{"compound": "NaSbSe2", "space_group": "R-3m, no. 166", "method": "WC", "incompressibility [GPa]": 39}
{"compound": "Fe2Ru3Ni3", "space_group": "Pmmm, no. 47", "system": "+2.4% uniaxial strain along [010], other dimensions held", "method": "PBE", "DOS near EF (about ±0.2 eV) [states/eV per atom]": 1.111, "spin polarization near EF [%]": 1.86, "maximum site-projected spin moment [μB]": 2.443}